adsorbate-free monoclinic HfO2(-111), reaction SiMe3(NMe2) → SiMe3* + NMe2* (dissociative adsorption), 1.31 nm² surface cell; r2SCAN+rVV10; R(Si-O) in the transition-state geometry, new bond: 1.77 Å; R(N-Hf) in the transition-state geometry, new bond: 2.24 Å; R(Si-N) in the transition-state geometry, bond broken: 2.12 Å; lower bound on the imaginary vibrational wavenumber of the transition state: 53 cm-1
dried a-SiO2 with strained, exposed Si sites and 1.4 free OH/nm², reaction SiMe3(NMe2) → SiMe3* + NMe2* (opening one of the surface's Si-O bonds; SiMe3(NMe2) = (dimethylamino)trimethylsilane), 1.45 nm² supercell; r2SCAN+rVV10 (remark: an unconfirmed saddle; one patch of a glass that a learned potential made; the slab has a lower form); Si–O separation at the saddle point for the bond that forms: 2.04 Å; N–Si separation at the saddle point for the bond that forms: 1.81 Å; Si–N separation at the saddle point for the bond that breaks: 2.02 Å; O–Si separation at the saddle point for the bond that breaks: 2.57 Å; lower bound on the magnitude of the imaginary vibrational frequency at the transition state: 85 cm-1
amorphous Si3N4 slab bearing 4.3 NH2 and 4.3 NH per square nanometer of surface, etch step (*N)2Si(OH)2 + H2O(g) → (*N)Si(OH)3 + *NH (H2O breaking the Si-N back bond; once the site has reacted with 1 H2O), Si site, starting coordination 2 O (1.63, 1.66 Å) + 2 N (1.75, 1.79 Å), rupture of the 1.75 Å bond, lateral cell area 1.16 nm²; r2SCAN+rVV10 (remark: one patch of a glass that a learned potential made; one site of one small amorphous model; the surface is metastable, as it has a lower form); Si-O distance at the transition state (a bond that the reaction forms): 1.93 Å; N-H distance at the transition state (a bond that the reaction forms): 1.32 Å; oxygen–hydrogen separation in the transition state for the bond that breaks: 1.18 Å; silicon–nitrogen separation in the transition state for the bond that breaks: 2.03 Å; ν_imag(TS) (lower bound): 963 cm-1
Si(111), with one Cl on each top Si atom, etch step (*Si)3SiCl + MeOH(g) → (*Si)3Si(OCH3) + HCl(g) (MeOH replacing Cl), 1.15 nm² cell; r2SCAN+rVV10; Si-O distance at the transition state (a bond that the reaction forms): 1.86 Å; Cl-H distance at the transition state (a bond that the reaction forms): 1.87 Å; oxygen–hydrogen separation in the transition state for the bond that breaks: 1.02 Å; silicon–chlorine separation in the transition state for the bond that breaks: 2.67 Å
clean Mo(110) surface, reaction Si(nBu)(OH)3 → Si(nBu)(OH)2* + OH* (Si(nBu)(OH)3 = butyltrihydroxysilane), 1.12 nm² supercell; r2SCAN+rVV10; Si–O separation at the saddle point for the bond that breaks: 2.07 Å; lower bound on the magnitude of the imaginary vibrational frequency at the transition state: 178 cm-1
clean Ru(0001) surface, reaction APTES → Si(OEt)2(C3H8N)* + OEt* (APTES = (3-aminopropyl)triethoxysilane), 1.01 nm² supercell; r2SCAN+rVV10 (remark: crowded by its periodic images); Si–O separation at the saddle point for the bond that breaks: 2.13 Å; lower bound on the magnitude of the imaginary vibrational frequency at the transition state: 76 cm-1
bare α-Al2O3 surface with (0001) orientation, reaction SiMe3Cl → SiMe3* + Cl* (dissociative adsorption), 1.37 nm² surface cell; r2SCAN+rVV10; R(Si-O) in the transition-state geometry, new bond: 2.93 Å; R(Cl-Al) in the transition-state geometry, new bond: 2.19 Å; R(Si-Cl) in the transition-state geometry, bond broken: 2.82 Å; lower bound on the imaginary vibrational wavenumber of the transition state: 126 cm-1
(100)-oriented Si0.5Ge0.5 with a 2×1 surface whose dimer atoms each carry one H, etch step (*Ge)2Si(OH)2 + H2O(g) → (*Ge)Si(OH)3 + *GeH (H2O breaking the Si-Ge back bond; once the site has reacted with 1 H2O), Si site, starting coordination 2 O (1.64, 1.65 Å) + 2 Ge (2.38, 2.39 Å), rupture of the 2.38 Å bond, lateral cell area 1.22 nm²; r2SCAN+rVV10 (remark: one random arrangement of the alloy); Si-O distance at the transition state (a bond that the reaction forms): 1.81 Å; Ge-H distance at the transition state (a bond that the reaction forms): 2.33 Å; oxygen–hydrogen separation in the transition state for the bond that breaks: 0.98 Å; silicon–germanium separation in the transition state for the bond that breaks: 3.14 Å
bare Cu(111), reaction SiMe3(OMe) → SiMe3* + OMe* (SiMe3(OMe) = methoxytrimethylsilane), 0.88 nm² cell; r2SCAN+rVV10; Si–O separation at the saddle point for the bond that breaks: 2.10 Å; lower bound on the magnitude of the imaginary vibrational frequency at the transition state: 139 cm-1
clean W(110) surface, reaction SiMe3(OMe) → SiMe3* + OMe* (SiMe3(OMe) = methoxytrimethylsilane), 1.13 nm² supercell; r2SCAN+rVV10; Si–O separation at the saddle point for the bond that breaks: 1.79 Å; lower bound on the magnitude of the imaginary vibrational frequency at the transition state: 97 cm-1
a-TiO2 with an OH site density of 4.1 sites/nm², reaction SiMe2(NMe2)2 → SiMe2(NMe2)* + NMe2* (SiMe2(NMe2)2 = bis(dimethylamino)dimethylsilane), 1.46 nm² supercell; r2SCAN+rVV10 (remark: one patch of a glass that a learned potential made); Si–O separation at the saddle point for the bond that forms: 1.78 Å; N–Ti separation at the saddle point for the bond that forms: 2.05 Å; Si–N separation at the saddle point for the bond that breaks: 2.49 Å; lower bound on the magnitude of the imaginary vibrational frequency at the transition state: 186 cm-1
amorphous Si2N2O with NH2, OH and NH surface densities of 1.7, 3.4 and 3.4 nm⁻², respectively, etch step (*NH)2(*O)SiF + H2O(g) → (*NH)(*O)SiF(OH) + *NH2 (H2O breaking the Si-N back bond), initial-state bond distances at the Si site: 1.59 Å to F, 1.64 Å to O, 1.69 and 1.71 Å to N, with the 1.71 Å bond breaking, surface cell of 1.18 nm²; r2SCAN+rVV10 (remark: one patch of a glass that a learned potential made; one site of one small amorphous model; the surface is metastable, as it has a lower form); Si-O distance at the transition state (a bond that the reaction forms): 2.02 Å; N-H distance at the transition state (a bond that the reaction forms): 1.22 Å; oxygen–hydrogen separation in the transition state for the bond that breaks: 1.29 Å; silicon–nitrogen separation in the transition state for the bond that breaks: 1.84 Å; ν_imag(TS) (lower bound): 990 cm-1